| Crystal | Space group | Method | Cell volume per atom [Å³/atom] |
|---|---|---|---|
| LaRuGe2 | P21/m, monoclinic | r²SCAN | 20.8 |
| Sn5Se6 | R-3m, rhombohedral | vdW-DF-cx | 26.2 |
| NiSnF4 | C2/c, monoclinic | r2SCAN+U | 13.0 |
| Ga2AlTe3 | C2/m | r2SCAN+rVV10 | 30.9 |
| TiV2MoZn2C2 | P3m1 | r²SCAN | 12.6 |
| Zr3GeSi | Cmmm, orthorhombic | r2SCAN+rVV10 | 19.0 |
| Sc2RhAl | Fm-3m, cubic | r²SCAN | 18.0 |
| SrLaMgTaO6 | Pc | HSE | 12.7 |
| ZnCr2Te4 | Fd-3m, cubic | r2SCAN+rVV10 | 26.1 |
| L12 Ni3Pt | Pm-3m | r²SCAN | 11.9 |
| La3Sc5O12 | Ia-3d, cubic | r²SCAN | 14.2 |
| MgP2 | Pna21, orthorhombic | r²SCAN | 23.0 |